Computed values

Crystal & Symmetry & System & Method & Remark & E_f [eV] \\
\hline
elpasolite cesium sodium yttrium fluoride & - & neutral vacancy on the cesium sublattice, pure-element reservoirs, 30-atom supercell & PET-OMat-S+D3(BJ) (machine-learned potential) & - & 6.1 \\
ordered Mg₀.₂Zn₀.₈O & No. 8 & neutral oxygen self-interstitial, pure-element reservoirs, 30-atom supercell & MACE-MPA-0 (machine-learned potential) & - & 1.5 \\
hafnium niobium tungsten carbide HfNbW₂C₃ & No. 160 & neutral carbon self-interstitial, pure-element reservoirs, 28-atom supercell & PET-OMat-S (machine-learned potential) & - & -0.1 \\
ordered Ge₀.₈₇₅Si₀.₁₂₅ & No. 146 & neutral vacancy on the silicon sublattice, 32-site supercell, μ_Ge at the Ge-rich limit & DFT (PBE) & doubtful: it includes the strain energy of another functional's geometry & 1.6 \\
ordered Mg₀.₂₅Zn₀.₇₅O & No. 156 & neutral vacancy on the oxygen sublattice (site 3 of 4), pure-element reservoirs, 32-atom supercell & PBE+D3 & - & 5.5 \\
cubic double perovskite barium magnesium tungstate & - & neutral vacancy on the barium sublattice, pure-element reservoirs, 30-atom supercell & DFT (r2SCAN) & doubtful: it includes the strain energy of another functional's geometry & 9.9 \\
SnSiO4 & Cmmm & neutral Si vacancy, under +0.8% of biaxial strain in the (001) plane ({001} on the underlying tetragonal axes), 24-atom cell, from the pure elements & DFT (PBEsol) & - & 13.5 \\
magnesium tin oxide MgSn₃O₄ & No. 107 & neutral magnesium-on-tin antisite defect (site 2 of 2), pure-element reservoirs, 32-atom supercell & r2SCAN+D3(BJ) & - & -2.1 \\
GeSb₂S₂Te₂ & No. 160 & neutral vacancy on the sulfur sublattice (6-fold site), pure-element reservoirs, 28-atom supercell & DFT (r2SCAN) & doubtful: it includes the strain energy of another functional's geometry & 1.6 \\
molybdenite (moly disulfide) & No. 194 & neutral molybdenum self-interstitial, 24-site supercell, μ_S at the S-rich limit & PBE+D3(BJ) & - & 5.1 \\
defect chalcopyrite cadmium indium selenide & No. 82 & neutral indium-on-cadmium antisite defect, pure-element reservoirs, 35-atom supercell & DFT (r2SCAN) & - & 0.9 \\
willemite-II trisilicon tetranitride & No. 220 & neutral hydrogen at an interstitial site, pure-element reservoirs, 28-atom supercell & r2SCAN+rVV10 & doubtful: it includes the strain energy of another functional's geometry & 3.7 \\
ordered In₀.₅Ga₀.₅Se & No. 187 & neutral hydrogen at an interstitial site, pure-element reservoirs, 32-atom supercell & DFT (LDA) & doubtful: it includes the strain energy of another functional's geometry & 0.9 \\
NbSi₃C₄ & No. 160 & neutral vacancy on the silicon sublattice (site 1 of 3), pure-element reservoirs, 32-atom supercell & DFT (PBEsol) & - & 5.9 \\
anhydrous lithium hydroxide (LiOH) & - & neutral vacancy on the lithium sublattice in a sheet, pure-element reservoirs, 24-atom supercell & DFT (r2SCAN) & - & 5.5 \\
SnGe & P63mc & neutral Sn-on-Ge antisite, 36-atom cell, Ge-rich & vdW-DF-cx & doubtful: it includes the strain energy of another functional's geometry & 0.1 \\
BiTeI & P3m1 & neutral I-on-Te antisite, 27-atom cell, from the pure elements & MACE-MPA-0+D3(BJ) (machine-learned potential) & - & -0.3 \\
WC-type niobium(III) nitride & - & neutral hydrogen at an interstitial site, -0.8% biaxial (0001) strain, 36-atom supercell, N-rich conditions & vdW-DF-C09 & doubtful: it includes the strain energy of another functional's geometry & 0.6 \\
yttrium scandium cobalt boride YScCo₄B₄ & No. 123 & neutral yttrium-on-cobalt antisite defect, pure-element reservoirs, 40-atom supercell & DFT (PBE) & - & 5.2 \\
Pd2As & P31m & neutral As vacancy (site 2 of 2), 27-atom cell, As-rich & DFT (r2SCAN) & - & 0.6 \\
Hf4Ni4Si3Ge & P-43m & neutral Ge interstitial, 24-atom cell, from the pure elements & DFT (PBE) & - & 3.3 \\
RuCuAl₄ intermetallic & No. 123 & neutral vacancy on the copper sublattice, pure-element reservoirs, 24-atom supercell & DFT (PBEsol) & - & 1.1 \\
KZnBi intermetallic & No. 129 & neutral zinc-on-bismuth antisite defect, pure-element reservoirs, 24-atom supercell & DFT (PBEsol) & doubtful & 1.2 \\
C16 Al₂Cu & - & neutral nitrogen at an interstitial site, 24-site supercell, μ_Al at the Al-rich limit & DFT (PBEsol) & - & -1.2 \\